DFT results

We ran PBEsol on the (103) surface of PbZr2O2 [I4/mmm] and found that its work function Φ is 3.9 eV.

We ran r2SCAN+rVV10 on a (110)-oriented surface of NaPd2Pb [Fm-3m, #225] and found that its work function Φ is 3.5 eV.

When a (011)-oriented surface of Pt3Ga2As [Pnma, #62] is calculated with r2SCAN, the work function Φ is 4.9 eV.

When a (112)-oriented surface of FeThN2 [P4/mmm, #123] is calculated with r2SCAN, the work function Φ is 3.1 eV.

When a (110)-oriented surface of Mg2NiRh5B2 [P4/mbm, #127] is calculated with r2SCAN, the work function Φ is 4.4 eV.

We ran r2SCAN on a (10-12)-oriented surface of Nb3V2N6 [P63/mcm, #193] and found that its work function Φ is 3.8 eV.

When a (011)-oriented surface of Cr2CoP3 [Pnma, #62] is calculated with r2SCAN, the work function Φ is 5.2 eV.

When the (112) surface of MnCo3 [P4/mmm] is calculated with r2SCAN, the work function Φ is 4.2 eV.

When a (10-12)-oriented surface of hexagonal Mn5Ge3 is calculated with PBEsol, the work function Φ is 4.6 eV.

We ran r2SCAN on a (30-31)-oriented surface of Mn3Al [P63/mmc, #194] and found that its work function Φ is 4.3 eV.

When a (101)-oriented surface of NbNiAs [Pnma, #62] (non-spin-polarized) is calculated with PBEsol, the work function Φ is 4.8 eV.

We ran r2SCAN on a (10-13)-oriented surface of CrRu3Si2 [P-3m1, #164] and found that its work function Φ is 4.6 eV.

We ran r2SCAN on a (101)-oriented surface of dichromium phosphide (Cr2P) [Pnma, #62] and found that its work function Φ is 4.2 eV.

When a (102)-oriented surface of Fe5B3 [I4/mcm, #140] is calculated with r2SCAN, the work function Φ is 4.7 eV.

When a (116)-oriented surface of ThCr2Si2 [I4/mmm, #139] is calculated with r2SCAN, the work function Φ is 3.8 eV.

We ran r2SCAN on a (02-21)-oriented surface of Ta3O [R-3c, #167] and found that its work function Φ is 3.9 eV.

We ran r2SCAN on a (331)-oriented surface of FeCo3 [Fm-3m, #225] and found that its work function Φ is 4.5 eV.

When a (100)-oriented surface of PdTiO4 [Cmmm, #65] is calculated with r2SCAN, the work function Φ is 7.1 eV.

When the (100) surface of Ti4As3 [I-43d] is calculated with r2SCAN, the work function Φ is 4.2 eV.

We ran r2SCAN on a (110)-oriented surface of NiPd2Zn [Fm-3m, #225] and found that its work function Φ is 4.5 eV.

When a (10-12)-oriented surface of SrAuAs [P63/mmc, #194] is calculated with r2SCAN, the work function Φ is 3.3 eV.

When a (031)-oriented surface of VRh2 [Immm, #71] is calculated with r2SCAN, the work function Φ is 4.8 eV.

When a (111)-oriented surface of Ti2NbSn [P42/mmc, #131] is calculated with r2SCAN, the work function Φ is 3.9 eV.

We ran r2SCAN+rVV10 on a (001)-oriented surface of Ag3CuTeS [P21/m, #11] and found that its work function Φ is 5.0 eV.

When a (001)-oriented surface of YOsAl [Imma, #74] is calculated with r2SCAN, the work function Φ is 3.2 eV.

We ran r2SCAN on a (013)-oriented surface of Ba2SrCu3O7 [Pmmm, #47] and found that its work function Φ is 5.3 eV.

When a (110)-oriented surface of Fe2Pd3CuAl6 [P4/mmm, #123] is calculated with r2SCAN, the work function Φ is 4.8 eV.

We ran r2SCAN on a (10-12)-oriented surface of Hf4Ta3 [P6/mmm, #191] and found that its work function Φ is 3.9 eV.

When a (100)-oriented surface of C15b Laves phase MgCu4Sn is calculated with r2SCAN, the work function Φ is 3.8 eV.

We ran LDA on the (0001) surface of PtSe [R-3m] and found that its work function Φ is 5.2 eV.

We ran r2SCAN on a (01-12)-oriented surface of Zr2Nb4Fe7 [R-3m, #166] and found that its work function Φ is 4.0 eV.

We ran r2SCAN on a (001)-oriented surface of Ti4O4N [I4/m, #87] and found that its work function Φ is 2.5 eV.